First-principles data

gamma-GeTe in Pnma / HSE06 / calculated Eg 0.00 eV [experimental value: GeTe (amorphous): optical gap 0.5 eV (300 K, photon energy where absorption coefficient is 100 cm-1, optical absorption)]
Ga4As2PSb in I-4, #82 / HSE06 / calculated Eg^dir 1.175 eV
Sc3AsS2Se4 in Cm, #8 / HSE06+D3(BJ) / volume per atom 21.5 Å³ per atom
Ge2O3 in P21/c, #14 / LAK / orientationally averaged effective hole mass (harmonic average) 1.740 m_e